Relaxed structures from a DFT study of these cases:
- the reaction Al(THF)* + THF(g) → Al(THF)2* at a top Al atom (originally bonded to 6 F) on α-AlF3(01-12) at its sixfold site
- the reaction Al(THF)2* + 3 F* → Al vacancy + AlF3(THF)2(g) at a top Al atom (originally bonded to 6 F) on α-AlF3(01-12) at its sixfold site
- the reaction Al* + 3 F* → Al vacancy + AlF3(g) at a top Al atom (originally bonded to 6 F) on α-AlF3(01-12) at its sixfold site
- the reaction Al* + 3 F* + 2 THF(g) → Al vacancy + AlF3(THF)2(g) at a top Al atom (originally bonded to 6 F) on α-AlF3(01-12) at its sixfold site
- the vacancy left by removing a top Al atom (originally bonded to 6 F) and 3 F on α-AlF3(01-12) at its sixfold site
- the etch reaction AlF3(s) + 2 THF(g) → AlF3(THF)2(g) of bulk AlF3 (R-3c)
- a top Al atom (originally bonded to 6 F) carrying 1 THF on α-AlF3(01-12) at its sixfold site
- a top Al atom (originally bonded to 6 F) carrying 2 THF on α-AlF3(01-12) at its sixfold site

They can include metastable forms and reference structures, such as a clean host or a free molecule. Learned potentials proposed many of the starting structures, and made any amorphous part.

A slab (Al48C8F144H16O2), relaxed in r2SCAN+rVV10 with the first 56 atoms held:
218
Lattice="13.872 0 0 0.5614 13.8607 0 0 0 30" pbc="T T F"
F 6.68 0.451 6
F 13.616 0.451 6.001
F 3.353 3.916 6
F 10.285 3.914 6.001
F 6.958 7.379 6.001
F 13.898 7.383 6
F 3.633 10.847 6
F 10.57 10.849 6
F 1.965 0.369 7.363
F 8.901 0.369 7.363
F 3.991 1.794 7.396
F 10.927 1.794 7.397
F 5.574 3.834 7.363
F 12.509 3.834 7.362
F 0.663 5.26 7.395
F 7.6 5.259 7.396
F 2.246 7.3 7.363
F 9.181 7.299 7.362
F 4.272 8.725 7.396
F 11.207 8.725 7.395
F 5.854 10.765 7.363
F 12.791 10.765 7.363
F 0.944 12.19 7.396
F 7.88 12.19 7.396
Al 0.153 0.141 7.579
Al 7.089 0.141 7.579
Al 3.762 3.606 7.579
Al 10.697 3.606 7.58
Al 0.434 7.072 7.579
Al 7.37 7.071 7.579
Al 4.042 10.536 7.579
Al 10.978 10.537 7.579
Al 3.605 0.18 7.966
Al 10.541 0.18 7.967
Al 0.277 3.646 7.966
Al 7.214 3.645 7.967
Al 3.886 7.111 7.966
Al 10.822 7.111 7.965
Al 0.559 10.576 7.966
Al 7.494 10.576 7.966
F 6.93 1.913 8.076
F 13.866 1.913 8.076
F 2.002 3.298 8.083
F 8.938 3.297 8.086
F 3.603 5.378 8.076
F 10.539 5.378 8.075
F 5.611 6.763 8.085
F 12.546 6.763 8.082
F 7.211 8.843 8.075
F 14.147 8.843 8.077
F 2.283 10.227 8.084
F 9.219 10.228 8.083
F 3.883 12.308 8.076
F 10.819 12.308 8.077
F 5.891 13.693 8.084
F 12.827 13.693 8.084
F 4.127 3.346 9.425
F 11.093 3.314 9.374
F 0.802 6.792 9.423
F 7.742 6.8 9.419
F 4.425 10.268 9.415
F 1.118 13.74 9.412
F 8.021 13.746 9.426
F 11.324 10.278 9.467
F 3.32 0.616 9.618
F 10.252 0.625 9.625
F 6.966 4.082 9.621
F 13.806 4.058 9.623
F 3.555 7.531 9.612
F 10.509 7.459 9.631
F 7.201 11.013 9.614
F 14.117 10.999 9.611
F 12.418 0.633 10.803
F 5.475 0.613 10.927
F 0.657 2.035 10.884
F 7.618 2.032 10.877
F 2.114 4.065 10.915
F 4.252 5.48 10.887
F 5.714 7.516 10.858
F 12.65 7.478 10.873
F 0.937 8.93 10.864
F 7.868 8.947 10.866
F 2.411 10.988 10.851
F 4.563 12.419 10.875
F 11.503 12.392 10.884
Al 10.846 3.671 11.032
F 11.154 5.406 11.033
F 9.351 11.002 10.954
Al 0.269 0.273 11.127
Al 3.867 3.741 11.145
F 9.115 4.067 11.078
Al 0.535 7.207 11.142
Al 7.468 7.217 11.132
Al 4.157 10.678 11.128
Al 7.237 0.276 11.154
Al 4.003 7.214 11.349
Al 0.694 10.669 11.343
Al 11.103 10.685 11.265
Al 3.752 0.28 11.359
Al 10.725 0.252 11.386
Al 0.398 3.747 11.362
Al 7.331 3.743 11.358
Al 10.938 7.214 11.385
Al 7.635 10.682 11.351
F 3.487 2.046 11.624
F 5.584 3.418 11.577
F 7.089 5.506 11.604
F 14.026 5.501 11.614
F 2.252 6.885 11.614
F 9.176 6.888 11.614
F 3.769 8.976 11.611
F 10.696 8.957 11.621
F 12.835 10.32 11.615
F 5.872 10.355 11.588
F 7.38 12.446 11.626
F 14.327 12.438 11.598
F 2.558 13.826 11.599
F 9.508 13.829 11.587
F 10.444 2.094 11.662
F 12.487 3.448 11.667
F 6.996 0.749 12.899
F 13.87 0.761 12.853
F 3.618 4.199 12.9
F 7.116 7.669 12.857
F 14.091 7.652 12.886
F 3.845 11.151 12.859
F 11.189 0.043 12.989
F 1.139 10.352 13.033
F 10.866 11.088 13.022
F 4.128 0.003 13.087
F 0.725 3.486 13.094
F 7.62 3.46 13.074
F 4.378 6.934 13.072
F 11.346 6.878 13.06
F 7.993 10.377 13.057
F 9.277 7.546 14.334
F 11.441 8.982 14.292
F 6.001 11.012 14.33
F 13.001 11.04 14.328
F 1.225 12.513 14.295
F 4.22 2.131 14.426
F 7.803 5.6 14.39
F 2.345 7.486 14.445
F 4.518 9.058 14.412
Al 0.346 0.36 14.492
Al 7.454 0.412 14.539
F 2.12 0.566 14.52
F 9.205 0.621 14.473
F 0.787 5.578 14.473
Al 0.587 7.347 14.549
Al 7.552 7.344 14.5
Al 4.266 10.805 14.499
F 8.183 12.53 14.459
Al 3.963 3.866 14.561
F 12.495 3.863 14.555
F 5.722 4.041 14.644
F 9.39 3.59 14.767
Al 11.28 10.701 14.826
Al 3.926 0.373 14.93
Al 0.475 3.815 14.921
Al 7.56 3.855 14.879
Al 4.126 7.321 14.913
Al 11.04 7.347 14.902
Al 0.818 10.793 14.855
Al 7.76 10.761 14.873
F 5.762 0.144 15.078
F 12.598 0.063 15.09
F 0.265 2.009 15.11
F 2.31 3.574 15.093
F 3.834 5.517 15.144
F 10.778 5.557 15.053
F 5.926 7.005 15.095
F 0.54 9 15.141
F 7.41 8.968 15.121
F 2.642 10.496 15.065
F 9.495 10.473 15.075
F 7.302 2.06 15.155
F 12.854 7.06 15.169
F 4.202 12.436 15.163
F 11.058 12.498 15.28
F 11.067 2.006 15.489
Al 10.983 3.865 15.512
Al 10.76 0.293 15.682
F 11.687 10.385 16.429
F 0.671 11.309 16.443
F 3.705 0.785 16.536
F 0.202 4.141 16.535
F 7.551 4.203 16.515
F 3.847 7.735 16.501
F 10.627 7.677 16.476
F 7.315 11.14 16.451
O 9.185 0.374 16.896
H 12.829 1.935 17.013
H 0.556 0.02 17.134
H 8.697 2.391 17.152
F 11.028 3.933 17.155
H 8.403 12.653 17.152
O 11.712 0.213 17.401
H 12.576 12.002 17.397
H 10.073 12.265 17.583
C 9.294 13.022 17.653
C 12.734 1.195 17.797
C 9.016 1.559 17.772
C 0.083 0.355 18.064
C 12.57 12.805 18.128
H 9.984 1.781 18.223
H 6.991 1.151 18.365
H 0.836 0.892 18.639
H 12.377 1.69 18.703
H 0.662 12.124 18.705
C 7.998 1.109 18.788
H 11.766 12.658 18.848
C 13.921 13.016 18.799
C 8.985 13.525 19.044
H 8.206 12.92 19.507
H 8.023 1.734 19.68
H 9.87 13.5 19.685
H 13.797 13.258 19.857

A slab (Al48C8F144H16O2), relaxed in r2SCAN+rVV10 with the first 56 atoms held:
218
Lattice="13.872 0 0 0.5614 13.8607 0 0 0 30" pbc="T T F"
F 6.68 0.451 6
F 13.616 0.451 6.001
F 3.353 3.916 6
F 10.285 3.914 6.001
F 6.958 7.379 6.001
F 13.898 7.383 6
F 3.633 10.847 6
F 10.57 10.849 6
F 1.965 0.369 7.363
F 8.901 0.369 7.363
F 3.991 1.794 7.396
F 10.927 1.794 7.397
F 5.574 3.834 7.363
F 12.509 3.834 7.362
F 0.663 5.26 7.395
F 7.6 5.259 7.396
F 2.246 7.3 7.363
F 9.181 7.299 7.362
F 4.272 8.725 7.396
F 11.207 8.725 7.395
F 5.854 10.765 7.363
F 12.791 10.765 7.363
F 0.944 12.19 7.396
F 7.88 12.19 7.396
Al 0.153 0.141 7.579
Al 7.089 0.141 7.579
Al 3.762 3.606 7.579
Al 10.697 3.606 7.58
Al 0.434 7.072 7.579
Al 7.37 7.071 7.579
Al 4.042 10.536 7.579
Al 10.978 10.537 7.579
Al 3.605 0.18 7.966
Al 10.541 0.18 7.967
Al 0.277 3.646 7.966
Al 7.214 3.645 7.967
Al 3.886 7.111 7.966
Al 10.822 7.111 7.965
Al 0.559 10.576 7.966
Al 7.494 10.576 7.966
F 6.93 1.913 8.076
F 13.866 1.913 8.076
F 2.002 3.298 8.083
F 8.938 3.297 8.086
F 3.603 5.378 8.076
F 10.539 5.378 8.075
F 5.611 6.763 8.085
F 12.546 6.763 8.082
F 7.211 8.843 8.075
F 14.147 8.843 8.077
F 2.283 10.227 8.084
F 9.219 10.228 8.083
F 3.883 12.308 8.076
F 10.819 12.308 8.077
F 5.891 13.693 8.084
F 12.827 13.693 8.084
F 4.126 3.346 9.425
F 11.092 3.314 9.375
F 0.802 6.792 9.423
F 7.742 6.8 9.418
F 4.424 10.268 9.414
F 1.119 13.74 9.412
F 8.02 13.747 9.428
F 11.323 10.278 9.467
F 3.321 0.616 9.618
F 10.252 0.625 9.625
F 6.971 4.081 9.622
F 13.807 4.058 9.622
F 3.554 7.531 9.612
F 10.508 7.459 9.631
F 7.199 11.014 9.614
F 14.115 10.999 9.61
F 12.419 0.633 10.801
F 2.41 10.988 10.849
F 5.476 0.614 10.932
F 0.658 2.036 10.883
F 7.62 2.032 10.882
F 2.116 4.067 10.916
F 4.251 5.48 10.889
F 5.714 7.516 10.857
F 12.65 7.478 10.872
F 0.936 8.931 10.863
F 7.866 8.947 10.865
F 4.563 12.42 10.875
F 11.503 12.392 10.883
Al 10.847 3.671 11.034
F 11.154 5.406 11.034
F 9.35 11.003 10.952
Al 0.269 0.274 11.127
Al 3.867 3.741 11.146
F 9.116 4.065 11.09
Al 0.534 7.208 11.142
Al 7.467 7.216 11.131
Al 4.156 10.678 11.127
Al 7.238 0.276 11.157
Al 4.002 7.215 11.349
Al 0.692 10.67 11.343
Al 7.634 10.682 11.349
Al 11.102 10.685 11.265
Al 3.752 0.28 11.361
Al 10.726 0.252 11.385
Al 0.399 3.747 11.361
Al 7.331 3.742 11.362
Al 10.937 7.215 11.383
F 3.485 2.046 11.624
F 5.583 3.416 11.574
F 7.088 5.505 11.604
F 14.026 5.502 11.614
F 2.251 6.886 11.614
F 9.176 6.888 11.613
F 3.768 8.976 11.61
F 10.694 8.957 11.621
F 12.834 10.321 11.616
F 5.872 10.355 11.587
F 7.381 12.446 11.627
F 14.327 12.438 11.597
F 2.558 13.827 11.599
F 9.51 13.828 11.588
F 10.447 2.092 11.663
F 12.489 3.448 11.667
F 7.001 0.747 12.905
F 13.869 0.762 12.852
F 3.625 4.198 12.902
F 7.115 7.667 12.856
F 14.089 7.654 12.884
F 3.839 11.151 12.856
F 11.196 0.039 12.987
F 1.136 10.353 13.032
F 10.862 11.088 13.023
F 4.125 0.003 13.088
F 0.733 3.488 13.092
F 7.605 3.461 13.081
F 4.377 6.936 13.071
F 11.346 6.883 13.059
F 7.997 10.374 13.053
F 9.274 7.546 14.333
F 11.437 8.987 14.293
F 5.998 11.012 14.309
F 12.998 11.043 14.33
F 1.222 12.514 14.292
F 4.216 2.13 14.424
F 7.798 5.599 14.395
F 2.344 7.492 14.442
F 4.517 9.059 14.413
Al 0.343 0.361 14.492
Al 7.459 0.411 14.547
F 2.117 0.568 14.524
F 9.213 0.618 14.457
F 12.499 3.875 14.532
F 0.79 5.581 14.471
Al 7.549 7.342 14.499
Al 0.587 7.351 14.548
Al 4.264 10.805 14.496
F 8.182 12.529 14.46
Al 3.965 3.865 14.566
F 9.396 3.596 14.744
F 5.723 4.035 14.674
Al 11.276 10.704 14.829
Al 3.926 0.373 14.931
Al 0.478 3.818 14.915
Al 7.568 3.852 14.891
Al 4.123 7.322 14.913
Al 11.039 7.353 14.901
Al 0.816 10.797 14.856
Al 7.752 10.757 14.865
F 10.777 5.564 15.047
F 5.763 0.149 15.079
F 12.597 0.06 15.095
F 0.259 2.013 15.106
F 2.31 3.574 15.096
F 3.831 5.519 15.14
F 5.922 7.005 15.095
F 0.537 9.004 15.142
F 7.406 8.966 15.116
F 2.64 10.498 15.063
F 9.488 10.476 15.081
F 7.318 2.057 15.163
F 12.853 7.063 15.167
F 4.204 12.435 15.162
F 11.053 12.5 15.279
F 11.069 2.011 15.45
Al 10.988 3.871 15.482
Al 10.744 0.301 15.663
F 11.688 10.39 16.431
F 7.284 11.131 16.439
F 0.672 11.316 16.444
F 3.701 0.782 16.537
F 0.192 4.145 16.528
F 7.58 4.201 16.525
F 3.841 7.734 16.501
F 10.625 7.682 16.475
O 9.135 0.366 16.877
H 12.772 1.98 17.003
H 8.488 12.518 17.048
H 0.535 0.108 17.133
F 11.047 3.93 17.127
O 11.677 0.242 17.393
H 12.588 12.035 17.381
H 8.047 1.998 17.586
H 9.809 2.22 17.596
H 10.143 12.318 17.627
C 9.287 12.987 17.61
C 12.684 1.243 17.789
C 9.003 1.521 17.805
C 0.047 0.427 18.062
C 12.566 12.835 18.116
H 0.785 0.979 18.642
H 12.312 1.735 18.692
H 0.671 12.194 18.692
H 11.767 12.667 18.836
C 13.911 13.073 18.789
C 8.847 13.459 18.982
H 7.77 13.638 18.993
C 9.043 0.911 19.183
H 10.074 0.73 19.493
H 9.073 12.713 19.744
H 13.779 13.306 19.847
H 8.572 1.564 19.916

A slab (Al48C8F144H16O2), relaxed in r2SCAN+rVV10 with the first 56 atoms held:
218
Lattice="13.872 0 0 0.5614 13.8607 0 0 0 30" pbc="T T F"
F 6.68 0.451 6
F 13.616 0.451 6.001
F 3.353 3.916 6
F 10.285 3.914 6.001
F 6.958 7.379 6.001
F 13.898 7.383 6
F 3.633 10.847 6
F 10.57 10.849 6
F 1.965 0.369 7.363
F 8.901 0.369 7.363
F 3.991 1.794 7.396
F 10.927 1.794 7.397
F 5.574 3.834 7.363
F 12.509 3.834 7.362
F 0.663 5.26 7.395
F 7.6 5.259 7.396
F 2.246 7.3 7.363
F 9.181 7.299 7.362
F 4.272 8.725 7.396
F 11.207 8.725 7.395
F 5.854 10.765 7.363
F 12.791 10.765 7.363
F 0.944 12.19 7.396
F 7.88 12.19 7.396
Al 0.153 0.141 7.579
Al 7.089 0.141 7.579
Al 3.762 3.606 7.579
Al 10.697 3.606 7.58
Al 0.434 7.072 7.579
Al 7.37 7.071 7.579
Al 4.042 10.536 7.579
Al 10.978 10.537 7.579
Al 3.605 0.18 7.966
Al 10.541 0.18 7.967
Al 0.277 3.646 7.966
Al 7.214 3.645 7.967
Al 3.886 7.111 7.966
Al 10.822 7.111 7.965
Al 0.559 10.576 7.966
Al 7.494 10.576 7.966
F 6.93 1.913 8.076
F 13.866 1.913 8.076
F 2.002 3.298 8.083
F 8.938 3.297 8.086
F 3.603 5.378 8.076
F 10.539 5.378 8.075
F 5.611 6.763 8.085
F 12.546 6.763 8.082
F 7.211 8.843 8.075
F 14.147 8.843 8.077
F 2.283 10.227 8.084
F 9.219 10.228 8.083
F 3.883 12.308 8.076
F 10.819 12.308 8.077
F 5.891 13.693 8.084
F 12.827 13.693 8.084
F 4.13 3.344 9.419
F 11.103 3.292 9.365
F 0.803 6.787 9.421
F 7.746 6.804 9.413
F 4.425 10.272 9.415
F 1.088 13.742 9.416
F 11.334 10.298 9.46
F 8.001 13.775 9.481
F 3.331 0.62 9.616
F 10.258 0.614 9.631
F 6.95 4.063 9.618
F 13.788 4.054 9.621
F 3.553 7.538 9.608
F 10.51 7.459 9.625
F 7.209 11.008 9.617
F 14.132 11.006 9.61
F 5.718 7.528 10.85
F 12.386 0.619 10.889
F 0.625 2.028 10.875
F 7.609 2.022 10.95
F 2.098 4.06 10.873
F 4.249 5.485 10.866
F 12.657 7.472 10.868
F 0.955 8.926 10.851
F 7.887 8.951 10.87
F 2.423 11.002 10.858
F 4.565 12.426 10.872
F 5.478 0.632 11.015
Al 10.839 3.679 11.011
F 9.114 4.068 11.016
F 11.163 5.403 10.995
F 9.359 11.001 10.953
F 11.525 12.412 10.98
Al 0.268 0.267 11.13
Al 3.854 3.75 11.134
Al 0.542 7.204 11.142
Al 7.472 7.223 11.127
Al 4.169 10.68 11.133
Al 11.113 10.657 11.24
Al 7.228 0.276 11.27
Al 7.32 3.75 11.348
Al 4.006 7.218 11.343
Al 0.712 10.659 11.344
Al 3.746 0.288 11.355
Al 10.69 0.274 11.386
Al 0.393 3.746 11.361
Al 10.943 7.197 11.376
Al 7.64 10.681 11.366
F 3.464 2.056 11.61
F 5.57 3.434 11.588
F 7.081 5.515 11.577
F 14.024 5.497 11.616
F 2.256 6.878 11.609
F 9.181 6.872 11.604
F 10.701 8.933 11.595
F 3.765 8.978 11.606
F 5.877 10.344 11.585
F 12.851 10.3 11.583
F 7.374 12.433 11.64
F 14.32 12.433 11.605
F 2.544 13.829 11.582
F 9.527 13.81 11.613
F 10.429 2.098 11.658
F 12.471 3.447 11.67
F 7.133 7.683 12.846
F 13.845 0.759 12.853
F 3.546 4.22 12.867
F 14.101 7.66 12.88
F 3.892 11.149 12.872
F 7.689 3.51 13.032
F 11.348 6.831 13.044
F 1.178 10.347 13.025
F 10.881 11 12.967
F 4.062 0.015 13.07
F 11.051 0.188 13.12
F 7.112 0.639 13.054
F 0.738 3.461 13.081
F 4.384 6.924 13.058
F 7.943 10.404 13.086
F 13.046 11.036 14.248
F 7.858 5.623 14.325
F 9.309 7.563 14.334
F 11.525 8.928 14.273
F 1.328 12.531 14.265
F 2.126 0.687 14.449
F 4.245 2.172 14.433
F 5.694 4.163 14.44
F 0.865 5.586 14.434
F 2.365 7.531 14.441
F 4.538 9.061 14.368
Al 0.408 0.373 14.474
Al 3.952 3.903 14.518
F 12.567 3.988 14.513
Al 0.612 7.349 14.543
Al 7.577 7.35 14.487
Al 4.264 10.806 14.527
F 6 11.026 14.556
F 8.167 12.511 14.589
F 9.128 0.672 14.831
Al 7.505 3.903 14.817
Al 11.322 10.649 14.758
Al 3.866 0.404 14.894
Al 7.347 0.392 14.888
F 9.323 3.549 14.85
Al 0.497 3.833 14.921
Al 4.149 7.333 14.898
Al 11.068 7.303 14.888
Al 7.82 10.747 14.948
Al 0.836 10.804 14.857
F 11.027 12.441 14.924
F 5.607 0.076 14.996
Al 10.877 0.266 14.996
F 11.232 2.017 14.968
F 7.109 2.163 15.012
F 10.749 5.512 15.046
F 9.549 10.377 15.004
F 13.239 13.81 15.031
F 0.217 2.001 15.133
F 2.314 3.557 15.074
F 3.806 5.535 15.147
F 5.944 6.988 15.063
F 12.882 6.995 15.144
F 0.526 9.005 15.144
F 7.418 8.953 15.13
F 2.645 10.455 15.088
F 4.09 12.462 15.129
Al 11.005 3.795 15.391
F 7.341 4.328 16.43
F 11.746 10.455 16.368
F 0.651 11.401 16.409
F 3.644 0.792 16.512
F 0.253 4.197 16.526
F 10.69 7.646 16.466
F 3.896 7.769 16.485
F 7.565 11.016 16.582
O 7.42 0.377 16.827
O 10.926 0.18 16.902
F 11.053 3.654 17.029
H 10.586 12.147 17.072
H 6.213 13.168 17.147
H 12.977 0.347 17.247
H 7.537 2.44 17.183
H 9.05 1.543 17.437
C 7.973 1.536 17.588
H 12.01 1.819 17.613
C 12.064 0.737 17.692
C 10.832 12.976 17.72
C 7.062 13.497 17.733
H 7.611 12.631 18.095
H 9.936 13.425 18.14
H 12.604 11.973 18.367
H 5.408 1.329 18.471
C 6.173 0.63 18.816
C 11.852 12.651 18.777
C 7.515 1.33 19.014
C 11.877 0.168 19.077
H 7.435 2.288 19.526
H 12.826 0.126 19.61
H 8.199 0.692 19.579
H 11.385 12.181 19.642
H 5.811 0.13 19.715
H 11.179 0.776 19.657

A slab (Al48C8F144H16O2), relaxed in r2SCAN+rVV10 with the first 56 atoms held:
218
Lattice="13.872 0 0 0.5614 13.8607 0 0 0 30" pbc="T T F"
F 6.68 0.451 6
F 13.616 0.451 6.001
F 3.353 3.916 6
F 10.285 3.914 6.001
F 6.958 7.379 6.001
F 13.898 7.383 6
F 3.633 10.847 6
F 10.57 10.849 6
F 1.965 0.369 7.363
F 8.901 0.369 7.363
F 3.991 1.794 7.396
F 10.927 1.794 7.397
F 5.574 3.834 7.363
F 12.509 3.834 7.362
F 0.663 5.26 7.395
F 7.6 5.259 7.396
F 2.246 7.3 7.363
F 9.181 7.299 7.362
F 4.272 8.725 7.396
F 11.207 8.725 7.395
F 5.854 10.765 7.363
F 12.791 10.765 7.363
F 0.944 12.19 7.396
F 7.88 12.19 7.396
Al 0.153 0.141 7.579
Al 7.089 0.141 7.579
Al 3.762 3.606 7.579
Al 10.697 3.606 7.58
Al 0.434 7.072 7.579
Al 7.37 7.071 7.579
Al 4.042 10.536 7.579
Al 10.978 10.537 7.579
Al 3.605 0.18 7.966
Al 10.541 0.18 7.967
Al 0.277 3.646 7.966
Al 7.214 3.645 7.967
Al 3.886 7.111 7.966
Al 10.822 7.111 7.965
Al 0.559 10.576 7.966
Al 7.494 10.576 7.966
F 6.93 1.913 8.076
F 13.866 1.913 8.076
F 2.002 3.298 8.083
F 8.938 3.297 8.086
F 3.603 5.378 8.076
F 10.539 5.378 8.075
F 5.611 6.763 8.085
F 12.546 6.763 8.082
F 7.211 8.843 8.075
F 14.147 8.843 8.077
F 2.283 10.227 8.084
F 9.219 10.228 8.083
F 3.883 12.308 8.076
F 10.819 12.308 8.077
F 5.891 13.693 8.084
F 12.827 13.693 8.084
F 4.138 3.345 9.424
F 11.068 3.363 9.437
F 0.81 6.791 9.419
F 7.743 6.812 9.426
F 11.346 10.236 9.42
F 4.435 10.274 9.421
F 1.124 13.731 9.423
F 8 13.753 9.439
F 3.321 0.604 9.628
F 10.244 0.59 9.616
F 6.9 4.078 9.614
F 13.836 4.069 9.613
F 3.567 7.54 9.617
F 10.512 7.508 9.628
F 7.179 11.002 9.613
F 14.1 11.02 9.594
F 12.424 0.593 10.811
F 0.948 8.933 10.826
F 2.42 10.996 10.821
F 11.514 12.369 10.799
F 0.682 2.009 10.91
F 7.594 2.031 10.901
F 2.125 4.072 10.856
F 9.064 4.073 10.911
F 4.262 5.498 10.898
F 5.723 7.548 10.889
F 12.665 7.513 10.89
F 7.87 8.953 10.865
F 9.351 10.983 10.9
F 4.558 12.427 10.911
F 5.468 0.611 10.984
F 11.195 5.469 10.969
Al 0.262 0.267 11.14
Al 3.87 3.753 11.136
Al 0.545 7.202 11.128
Al 7.48 7.223 11.14
Al 4.164 10.685 11.128
Al 11.11 10.676 11.14
Al 7.242 0.282 11.182
Al 10.812 3.707 11.179
Al 0.412 3.743 11.34
Al 7.342 3.762 11.346
Al 0.704 10.664 11.282
Al 7.633 10.684 11.343
Al 10.721 0.234 11.379
Al 3.743 0.297 11.375
Al 4.014 7.226 11.355
Al 10.95 7.207 11.376
F 10.439 2.015 11.6
F 3.482 2.058 11.629
F 5.579 3.445 11.607
F 12.547 3.408 11.605
F 7.083 5.535 11.6
F 14.043 5.511 11.617
F 2.261 6.904 11.623
F 9.192 6.91 11.637
F 3.763 8.991 11.619
F 10.721 8.976 11.634
F 12.839 10.318 11.581
F 5.868 10.362 11.618
F 7.373 12.437 11.609
F 14.343 12.411 11.605
F 2.548 13.828 11.636
F 9.504 13.781 11.581
F 13.792 0.698 12.901
F 7.048 0.758 12.941
F 10.523 4.086 12.944
F 3.53 4.217 12.879
F 7.164 7.709 12.885
F 14.104 7.691 12.873
F 3.817 11.16 12.876
F 10.832 11.157 12.9
F 1.209 10.312 12.969
F 11.713 13.754 12.978
F 4.082 0.044 13.128
F 0.843 3.501 13.052
F 7.69 3.553 13.062
F 4.388 6.965 13.091
F 11.338 6.967 13.115
F 8.006 10.35 13.052
F 13.025 11.007 14.106
F 1.23 12.512 14.232
F 8.015 12.528 14.199
F 12.677 4.259 14.253
F 5.651 4.168 14.407
F 2.367 7.617 14.432
F 4.465 9.105 14.432
F 5.975 11.008 14.431
Al 0.33 0.394 14.544
F 4.203 2.172 14.511
Al 3.921 3.918 14.53
F 0.939 5.645 14.479
F 7.794 5.677 14.452
Al 0.632 7.373 14.519
Al 7.571 7.411 14.535
F 9.325 7.588 14.456
F 11.497 9.092 14.491
Al 4.241 10.839 14.514
Al 11.286 10.82 14.541
Al 7.305 0.405 14.644
F 2.077 0.612 14.567
Al 10.929 3.903 14.632
Al 0.842 10.795 14.677
Al 7.787 10.867 14.849
Al 0.468 3.878 14.852
Al 7.431 3.899 14.893
Al 4.13 7.355 14.924
Al 3.876 0.414 14.959
F 0.156 2.072 15.018
F 7.063 2.138 15.029
Al 11.082 7.341 14.954
F 9.604 10.682 15.034
F 2.293 3.59 15.117
F 9.205 3.653 15.056
F 5.931 7.128 15.127
F 12.903 7.074 15.147
F 0.514 9.06 15.111
F 2.584 10.555 15.129
F 5.646 0.1 15.156
F 3.799 5.566 15.153
F 10.799 5.562 15.204
F 7.506 9.059 15.162
F 4.122 12.459 15.178
F 11.353 2.438 15.29
F 8.748 0.357 15.467
F 13.576 13.728 15.733
F 11.689 11.84 15.894
F 14.245 11.358 16.285
F 7.525 11.345 16.433
F 14.021 4.165 16.471
F 7.118 4.277 16.495
F 3.82 7.774 16.511
F 10.8 7.762 16.542
F 3.608 0.761 16.583
H 1.454 0.38 17.016
H 9.513 1.976 17.115
Al 12.999 12.505 17.085
H 11.894 1.751 17.235
H 9.847 12.913 17.22
O 11.702 13.734 17.642
H 0.155 1.439 17.663
C 0.809 0.596 17.871
C 11.312 1.276 18.019
C 9.895 1.784 18.116
C 10.374 13.246 18.108
O 14.405 13.277 18.134
F 12.648 11.36 18.26
H 8.096 0.616 18.56
H 9.826 2.695 18.71
C 9.168 0.598 18.753
H 10.564 12.415 18.782
H 3.252 12.729 18.771
H 2.563 1.296 18.895
H 1.203 11.44 18.854
H 11.835 1.303 18.981
C 1.659 0.731 19.109
C 1.154 12.466 19.207
C 2.494 13.128 19.449
H 9.322 0.59 19.835
H 1.101 1.225 19.908
H 14.355 12.52 20.064
H 2.834 12.978 20.473
